sodium manganese neptunium telluride (Na₂MnNpTe₄) in P2/m, monoclinic; r2SCAN+rVV10; average QTAIM charge of Na 0.85 e; average QTAIM charge of Mn 1.04 e; average QTAIM charge of Np 1.67 e; average QTAIM charge of Te -1.10 e
C₆H₆Cl₂KNO₃S in P2₁/c, monoclinic; r2SCAN+rVV10; average QTAIM charge of K 0.89 e; average QTAIM charge of C -0.02 e; average QTAIM charge of O -1.35 e; average QTAIM charge of N -1.17 e; average QTAIM charge of H 0.26 e; average QTAIM charge of S 3.16 e
praseodymium zinc germanide (Pr₂Zn₆Ge₃) in P6̄2m, hexagonal; r2SCAN; average QTAIM charge of Pr 1.46 e; average QTAIM charge of Zn 0.03 e; average QTAIM charge of Ge -1.03 e
gadolinium zinc arsenide (GdZn₃As₃) in P6₃/mmc, hexagonal; r2SCAN; average QTAIM charge of Gd 1.70 e; average QTAIM charge of Zn 0.59 e; average QTAIM charge of As -1.16 e
Zr6CP2 in C2/m; r2SCAN; average QTAIM charge of Zr 1.02 e; average QTAIM charge of C -2.20 e; average QTAIM charge of P -1.97 e
CrRu3 in Imm2; r2SCAN; average QTAIM charge of Cr 0.81 e; average QTAIM charge of Ru -0.27 e
Ba-Pd-In compound BaPdIn₄ in Cmcm, orthorhombic; r2SCAN; average QTAIM charge of Ba 1.15 e; average QTAIM charge of Pd -0.96 e; average QTAIM charge of In -0.05 e
Sc-Pt-Al compound Sc₂PtAl₃ in R3̄m, rhombohedral; r2SCAN; average QTAIM charge of Sc 1.47 e; average QTAIM charge of Pt -3.61 e; average QTAIM charge of Al 0.23 e
cesium gallium titanium oxide (CsGaTiO₄) in Cm, monoclinic; r2SCAN; average QTAIM charge of Cs 0.89 e; average QTAIM charge of Ga 1.96 e; average QTAIM charge of Ti 2.25 e; average QTAIM charge of O -1.27 e
Co2MoAl in P4/mmm; r2SCAN; average QTAIM charge of Co -1.17 e; average QTAIM charge of Mo 0.46 e; average QTAIM charge of Al 1.88 e
Nb-V-Sn compound NbV₂Sn in P4/mmm, tetragonal; r2SCAN; average QTAIM charge of Nb 0.06 e; average QTAIM charge of V 0.37 e; average QTAIM charge of Sn -0.80 e
MnCo3Zn in Cmcm; r2SCAN; average QTAIM charge of Mn 0.46 e; average QTAIM charge of Co -0.18 e; average QTAIM charge of Zn 0.09 e
Fr4AlSbCl12 in P4/mmm; r2SCAN+rVV10; average QTAIM charge of Fr 0.88 e; average QTAIM charge of Al 2.47 e; average QTAIM charge of Sb 2.34 e; average QTAIM charge of Cl -0.69 e
sodium lithium tin selenide (NaLiSnSe₂) in C2/m, monoclinic; r2SCAN+rVV10; average QTAIM charge of Na 0.86 e; average QTAIM charge of Li 0.86 e; average QTAIM charge of Sn 0.80 e; average QTAIM charge of Se -1.26 e
MgNbFeIr in F-43m; r2SCAN; average QTAIM charge of Mg 1.59 e; average QTAIM charge of Nb 1.08 e; average QTAIM charge of Fe -0.38 e; average QTAIM charge of Ir -2.29 e
K2Nb3O5Cl7 in C2/c; r2SCAN; average QTAIM charge of K 0.90 e; average QTAIM charge of Nb 2.75 e; average QTAIM charge of O -1.10 e; average QTAIM charge of Cl -0.65 e
RbSrHgBr5 in C2/c; r2SCAN+rVV10; average QTAIM charge of Rb 0.87 e; average QTAIM charge of Sr 1.59 e; average QTAIM charge of Hg 0.72 e; average QTAIM charge of Br -0.64 e
C₄H₄Al₂Br₆N₂ in P2₁/c, monoclinic; r2SCAN+rVV10; average QTAIM charge of Al 2.39 e; average QTAIM charge of C 0.56 e; average QTAIM charge of N -1.48 e; average QTAIM charge of H 0.17 e; average QTAIM charge of Br -0.78 e
Rb₄P₂₁I in Cmcm, orthorhombic; r2SCAN+rVV10; average QTAIM charge of Rb 0.81 e; average QTAIM charge of P -0.12 e; average QTAIM charge of I -0.82 e
iron oxyfluoride in Pmc2₁, orthorhombic; r2SCAN+U; average QTAIM charge of Fe 1.99 e; average QTAIM charge of O -1.20 e; average QTAIM charge of F -0.79 e
skutterudite iridium triphosphide; r2SCAN; average QTAIM charge of Ir -0.08 e; average QTAIM charge of P 0.03 e
palladium indium selenide (Pd₈InSe₂) in Cm, monoclinic; r2SCAN; average QTAIM charge of Pd -0.08 e; average QTAIM charge of In 0.81 e; average QTAIM charge of Se -0.09 e
yttrium palladium aluminum silicide (Y₂PdAl₆Si₄) in R3̄m, rhombohedral; r2SCAN; average QTAIM charge of Y 1.66 e; average QTAIM charge of Pd -3.84 e; average QTAIM charge of Al 1.80 e; average QTAIM charge of Si -2.57 e
NiPd2Cu3 in P-1; r2SCAN; average QTAIM charge of Ni 0.17 e; average QTAIM charge of Pd -0.33 e; average QTAIM charge of Cu 0.16 e